Calculated properties

Compound; Case; Functional; Remark; Y segregation energy relative to the slab centre (negative if favourable) [eV per Y]
vacuum-separated HfO2 (101) slab containing 6 cation planes and constructed from the tetragonal structure (space group P42/nmc); indexed on a 3.6 × 3.6 × 5.2 Å cell, 1×2 cell, bare, doped with 2 Y for Hf and 1 O vacancy per 89 Å² cell, dopants in the outermost cation layer; PBEsol on r2SCAN+rVV10 geometries; "the same calculation in r2SCAN+rVV10 missed its lab check; the doped film is only metastable; the doped film is only metastable with the dopants in the middle"; -0.751